- HfO2 (hafnium(IV) oxide) (Pca21), Al_Hf, charge +1, spin 1, about C1 symmetry, nucleus: O with 3 Hf at 2.04 to 2.12 Å, 2.65 Å from the atom with the most spin: DD-PBE0 on HSE06 geometries (remark: a lower, rearranged state exists; the electron may be partly the host's own) isotropic ¹⁷O hyperfine coupling a -1.74 MHz, axial ¹⁷O hyperfine coupling b (A∥ = a + 2b) -3.14 MHz, quadrupole coupling eQVzz/h of ¹⁷O 1.09 MHz, net spin on the atom (in its Voronoi cell) 0.033 electrons
- alpha-quartz silicon(IV) oxide, F_O–Sn_Si pair, charge 0, spin 1/2, about C1 symmetry, nucleus: O with 1 Si at 1.61 Å and 1 Sn at 1.96 Å, 1.96 Å from the atom with the most spin: DD-PBE0 on HSE06 geometries isotropic ¹⁷O hyperfine coupling a -53.3 MHz, axial ¹⁷O hyperfine coupling b (A∥ = a + 2b) -19.3 MHz, quadrupole coupling eQVzz/h of ¹⁷O -4.53 MHz, net spin on the atom (in its Voronoi cell) 0.108 electrons